{"compound": "monoclinic W2V2CN3", "space_group": "#6", "method": "HISS", "density of states N(E) averaged over approximately EF ± 0.2 eV [states/eV per atom]": 0.169}
{"compound": "hexagonal TaWIr6", "space_group": "#187", "method": "DFT-LDA", "density of states N(E) averaged over approximately EF ± 0.2 eV [states/eV per atom]": 0.428}
{"compound": "hexagonal YRh2Ga3", "space_group": "#191", "method": "optB88-vdW", "density of states N(E) averaged over approximately EF ± 0.2 eV [states/eV per atom]": 0.571}
{"compound": "Ta2Pb", "space_group": "Cmcm", "method": "optB86b-vdW", "density of states N(E) averaged over approximately EF ± 0.2 eV [states/eV per atom]": 0.532}
{"compound": "orthorhombic Ta2SiC", "space_group": "#44", "system": "lattice fixed to that of W2SiC", "method": "r²SCAN", "density of states N(E) averaged over approximately EF ± 0.2 eV [states/eV per atom]": 0.282, "average vF [10⁵ m/s]": 3.719}
{"compound": "SrNiCuSi", "space_group": "P63mc", "method": "GGA-PBEsol", "density of states N(E) averaged over approximately EF ± 0.2 eV [states/eV per atom]": 0.460, "G_Hill [GPa]": 37.72, "E_VRH [GPa]": 97.55, "C11 [GPa]": 188.9, "C12 [GPa]": 68.19, "C13 [GPa]": 27.23}
{"compound": "tetragonal Hg2SnSiAs4", "space_group": "#121", "method": "TM", "density of states N(E) averaged over approximately EF ± 0.2 eV [states/eV per atom]": 0.095}
{"compound": "rhombohedral CoPdGe4", "space_group": "#166", "system": "biaxially strained by -3% in the (0001) plane, cell otherwise fixed", "method": "r²SCAN+rVV10", "density of states N(E) averaged over approximately EF ± 0.2 eV [states/eV per atom]": 0.284, "E_strain [meV atom⁻¹]": 25.98, "average of the two in-plane principal stresses (tension taken as positive) [GPa]": -9.015}
{"compound": "A15 trivanadium silicide", "space_group": "#223", "system": "+0.8% uniaxial strain parallel to [111]", "method": "r²SCAN", "density of states N(E) averaged over approximately EF ± 0.2 eV [states/eV per atom]": 1.441, "E_strain [meV atom⁻¹]": 0.325, "uniaxial normal stress (compression negative) [GPa]": 1.278}
{"compound": "cubic MgPtIn", "space_group": "#216", "method": "MS2", "density of states N(E) averaged over approximately EF ± 0.2 eV [states/eV per atom]": 0.437, "average vF [10⁵ m/s]": 9.190}
{"compound": "hexagonal Ni2C", "space_group": "#189", "system": "lattice fixed to that of Ni2B", "method": "HISS", "density of states N(E) averaged over approximately EF ± 0.2 eV [states/eV per atom]": 0.211}
{"compound": "tetragonal InSn", "space_group": "#123", "method": "WC", "density of states N(E) averaged over approximately EF ± 0.2 eV [states/eV per atom]": 0.535}
{"compound": "rhombohedral CaLuSeS", "space_group": "#160", "method": "HSE", "density of states N(E) averaged over approximately EF ± 0.2 eV [states/eV per atom]": 0.290, "average vF [10⁵ m/s]": 7.243, "G_Hill [GPa]": 48.96, "E_VRH [GPa]": 120.3, "C11 [GPa]": 137.0, "C12 [GPa]": 34.47}
{"compound": "YCuGa5", "space_group": "P4/mmm", "method": "MS2", "density of states N(E) averaged over approximately EF ± 0.2 eV [states/eV per atom]": 0.379}
{"compound": "rhombohedral Ga4AlN2As3", "space_group": "#160", "method": "AM05", "density of states N(E) averaged over approximately EF ± 0.2 eV [states/eV per atom]": 0.108}
{"compound": "hexagonal ScCo3B2", "space_group": "#191", "system": "uniaxial ε_[11-20] = +3%, ε⊥ = 0", "method": "GGA-PBEsol", "density of states N(E) averaged over approximately EF ± 0.2 eV [states/eV per atom]": 0.529, "E_strain [meV atom⁻¹]": 11.25, "uniaxial normal stress (compression negative) [GPa]": 11.48}